Computed values

When the Ga_Si substitutional defect near the SiO2/GaN interface, polar-face model (2.5 Å into the amorphous SiO2 from interface 1, the Ga face, (0001), of GaN against SiO2, at a site bonded to 4 O, Fermi level at the VBM of GaN, against α-Ga and Si) is calculated with HSE06 hybrid DFT (remark: one site in one model; a hybrid's energy for a metal is a doubtful reference; not checked against measurements), the defect formation energy in charge state -1 is 6.52 eV.
We ran DD-PBE0 on HSE06 geometries on the fluorine-lanthanum pair (FO–LaZr) in O4SiZr (I4_1/amd, No. 141) (charge -1, spin 1/2, about Cs symmetry, nucleus: Zr with 7 O at 2.14 to 2.35 Å and 1 F at 2.38 Å, with the most spin) (remark: this charge is never the stable one) and found that its net unpaired spin inside the atomic Voronoi polyhedron is 0.731 electrons.
When an O atom (bonded to 3 In and 1 Zn at 2.10 to 2.27 Å) in amorphous ternary oxide containing indium and zinc in a mole ratio of 2 to 1 (melt-quench model no. 6, without defects) is calculated with LAK on r²SCAN geometries (remark: such values missed their lab check; a learned potential made the glass), the ¹⁷O QCC (C_Q) is 1.85 MHz.
We ran HSE06 hybrid DFT on the lithium-silicon pair (LiZn–SiGa) in GaInO4Zn (P2/m, No. 10) (ordered-cation model, N↑ − N↓ equivalent to 1 μB at q = +1 and 0 μB at q = 0) (remark: such barriers missed their lab check, and real ones can be far lower) and found that its ΔE_b for electron capture, q = +1 (classical, from potential energy curves along the configuration coordinate) is 0.39 eV.
We ran HSE06 ΔSCF on r²SCAN+rVV10 geometries on a C atom (in C6H18N3Ta; bonded to 3 H and N; one of 6 alike) of the adsorbed product of the step O-H* + O-Ta(NMe2)4* → (O)2Ta(NMe2)3* + HNMe2 (earlier: Ta(NMe2)5 binds at O-H and loses NMe2 as HNMe2) on hydroxylated (0001) surface of hexagonal La2O3 with 10.0 OH groups per nm² (coverage 0.83 × 10¹⁴ cm⁻²) (remark: its lab check passed, but had no case like this; one of several forms of this termination; the surface is metastable, as it has a lower form; the product may have lower forms; a little less sure, as it converged slowly) and found that its C 1s binding energy (referenced to the vacuum level of the adsorbate-free surface, calibrated to one measured line) is 289.10 eV.
We ran RPBE//rev-vdW-DF2 on SiHCl3 adsorbed on Si-terminated NbSi2(10-12) precovered with 6.5 Br per nm² (A = 1.53 nm²) (remark: the same calculation in rev-vdW-DF2 missed its lab check on clean surfaces; the surface itself rearranges; an adsorbed state may be short-lived) and found that its E_ads − E_ads(clean surface), positive if weaker is 0.01 eV.
When AlH(CH3)2 adsorbed on Al-terminated RuAl(100) precovered with 2.5 (EtCp) per nm² (1.61 nm² cell) is calculated with rev-vdW-DF2 (remark: the layer rearranges into a higher form than its reference, and a lower one may exist; the search may have missed a lower arrangement of the layer), the adsorbate net charge from Bader charge analysis is -0.32 e, the ΔΦ (after minus before adsorption) is 0.11 eV and the highest harmonic wavenumber of the adsorbate is 3024 1/cm.
When Ga substituting for P at the P core of a 30° Shockley partial in BP (F-43m, No. 216) (Burgers vector 1/6⟨112⟩, line along ⟨110⟩, glide plane (111), core structure: glide set, with its core atoms paired along the line, one defect per 12.8 Å of line) is calculated with r2SCAN meta-GGA (remark: not checked against measurements), the charge transition level ε(+1/0) in the bulk, relative to the VBM is 0.01 eV, the charge transition level ε(0/-1) in the bulk, relative to the VBM is 0.40 eV and the charge transition level ε(-1/-2) in the bulk, relative to the VBM is 1.00 eV.
When the magnesium-nitrogen pair (MgZr–NO) in monoclinic O2Zr (P2_1/c, No. 14) (C1-symmetric defect at the 3-fold O site, q = +2) is calculated with r2SCAN meta-GGA, the shortest N–O bond length at the defect is 1.315 Å and the net μ_spin is 1 μ_B.
When an In atom (bonded to 5 O; to 6 O without the defect; 3.47 Å from the defect) at interstitial H (charge +1; as a hydroxyl; nearest metals Ga at 2.4 Å, In at 2.6 Å, Zn at 2.9 Å, In at 3.1 Å and In at 3.2 Å) in amorphous multicomponent oxide with In, Ga and Zn cations in a mole ratio of 5:1:6 is calculated with r2SCAN meta-GGA (remark: not checked against measurements; a learned potential made the glass; without the cell's charged background, about 0.2 eV higher per unit of positive charge; with the core hole its sign may differ), the In 1s binding energy shift in the initial-state approximation, relative to the In mean in the pristine film is -0.04 eV and the In 1s BE shift (initial state only, same atom, defective minus pristine) is -0.19 eV.
When the reaction O-H* + O-InMe2* → (O)2InMe* + CH4 (later ligand exchange; following O-H* + InMe3 → O-InMe2* + CH4; the grafted In is bonded to one O and one OH of the surface) on hydroxylated wurtzite ZnO(0001) with 5.6×10¹⁴ cm⁻² bridging OH groups (surface supercell of 1.08 nm²) is calculated with r²SCAN+rVV10 (remark: not checked against measurements; may be largely strain; the polar slab has an unscreened field), the net reaction energy to the desorbed, separated products is 0.38 eV, the ΔE_r to the adsorbed product state, prior to desorption is 0.12 eV and the energy of desorption of the gaseous product is 0.26 eV.
When the band of the O-H stretch of hydrogen-bonded OH bonded to Si (the 4th highest in wavenumber of 4 such; one mode per cell) at the reacting site before the step Si-O-H* + HfCl4 → Si-O-HfCl3* + HCl (earlier: SiCl4 binds at O-H and loses Cl as HCl, then H2O replaces the grafted group's Cl with OH, releasing HCl (three times)) on SiO2(101) (α-cristobalite, 4.9 single silanols/nm²) (simulation cell of 1.6 nm²) is calculated with r²SCAN+rVV10, the average length of the stretching bonds is 0.980 Å, the longitudinal Cartesian force constant between the bonded atoms is 40.8 eV/Å² and the hydrogen-bonding distance r(H···O) is 1.76 Å.